DFT results

- low-density amorphous InGaZnO4 (5.24 g/cm³), O atom (neighbours Ga at 1.79 Å (which has 4 O), Ga at 1.92 Å (5 O), In at 2.23 Å (4 O); 3.41 Å from the defect) at an O vacancy with one H 3.9 Å away (charge 0; as H on metal; the missing O was bonded to 1 In, 2 Ga and 1 Zn; the metals nearest to the vacant site are In at 2.0 Å, Zn at 2.3 Å, Zn at 2.4 Å, In at 2.6 Å and Zn at 3.5 Å): LAK on r2SCAN geometries (remark: not checked against measurements; a learned potential made the glass; it may ionize in a larger cell; this form is never the stable one in HSE06) isotropic ¹⁷O hyperfine constant a_iso -43.2 MHz, ¹⁷O HFC tensor principal value of least magnitude -36.3 MHz, intermediate-magnitude principal component of the oxygen-17 hyperfine interaction -37.0 MHz, principal value of A(¹⁷O) with the largest magnitude -56.4 MHz